HfRh2Pd [P4/mmm, #123] | DFT (PBEsol) | density of states N(E) averaged over approximately EF ± 0.2 eV 0.884 states/eV per atom | Fermi velocity averaged over the Fermi surface 3.839 10⁵ m/s | isotropic shear modulus μ (Hill approximation) 116.8 GPa | polycrystalline Young's modulus (Hill) 299.8 GPa | elastic stiffness coefficient c11 344.8 GPa | elastic stiffness coefficient c12 166.5 GPa
LuLaC2 [R-3m, #166] | SevenNet-l3i5 (machine-learned potential) | average volume per atom 17 Å³/atom
La8AgAuAl2 [I4/mmm, #139] | DFT (r2SCAN) | lowest zone-centre optic mode frequency (negative when imaginary) 39.01 cm^-1
Ba2V2Se2OF2 [I4/mmm, #139], -1.5% [100] uniaxial strain | r²SCAN+D3(BJ) (remark: not the ground state) | calculated VBM–CBM gap 0.2 eV